Computed values

At the LDA level, a neutral silver monovacancy (next to 6 Ag and 6 Al) in Ag3Al5 in P2/m (Ag-rich limit, 32-atom supercell) (remark: doubtful: it includes the strain energy of another functional's geometry) shows a defect formation energy of 0.91 eV. At the r²SCAN level, a neutral Ta-on-Pt antisite in TaFePt2 in I4/mmm (36-atom cell) shows a density of states within about 0.4 eV of the Fermi level of 0.543 states/eV per atom, a spin polarisation near the Fermi level of -25.35 %, a net spin moment of the cell of 23.27 μB and a largest spin moment on one atom of 2.943 μB. According to PBEsol, carbon at the nitrogen position (site 5 of 7) in Hf5ZrVN7 in R3m (4.76% C doping) (remark: doubtful) has a lattice constant a of 3.167 Å, a lattice constant c of 53.72 Å, a mean distance from the doped site to its 6 nearest neighbours of 2.249 Å and a change in volume per atom of 0.534 %. According to r²SCAN, the (110) facet of half-Heusler MnRhSb (10.6 Å slab) has a surface energy of 1.22 J/m².